DFT results

hydroxylated monoclinic HfO2(001), with 7.6 bridging OH per nm², Cl atom (bonded to B; accepting an H bond from O; one of 2 alike) of intact adsorbed BCl3, coverage 0.95 per nm²
functional: r2SCAN+rVV10
bond distance R(Cl–B): 1.89 Å
accepted H-bond length (H···acceptor, O donor): 2.15 Å
height above the topmost non-hydrogen atom of the adsorbate-free surface: 2.2 Å